First-principles data

SrMg5Te2Se4 [C2] was studied in DFT (r2SCAN), where its directional harmonic mean hole mass ⟨1/m_h*⟩⁻¹ equals 0.411 m_0 and its E_mix (ref. SrMg5Te6 and SrMg5Se6, both C2/m) equals 27.26 meV per atom.
Within rev-vdW-DF2, a two-dimensional structure of SnPS3 [R-3] (1L) is found to have a directional harmonic mean hole mass ⟨1/m_h*⟩⁻¹ of 0.475 m_0.